With r2SCAN ΔSCF on r2SCAN+rVV10 geometries, we obtain for a Si atom (in Cl2Si; bonded to 2 Cl, and to O of the surface) of the adsorbed product of the step O-Si(nPr)Cl2* + H → O-SiCl2* + C3H8 (earlier: Si(nPr)Cl3 binds at O-H and loses Cl as HCl) on α-cristobalite SiO2(101) with 4.9 single silanols per nm² (coverage 0.61 per nm²) (remark: its lab check passed, but had no case like this; the product may have lower forms) a Si 2p3/2 core-electron binding energy (CEBE) from the adsorbate-free substrate's vacuum level on a scale anchored to one measured line of 108.88 eV, a ΔBE(Si 2p3/2) vs. the substrate peak of 0.24 eV, an initial-state component of the Si 2p3/2 binding energy shift with respect to the substrate line of 0.59 eV and a core-hole screening contribution to the Si 2p3/2 BE shift relative to the substrate signal of -0.35 eV.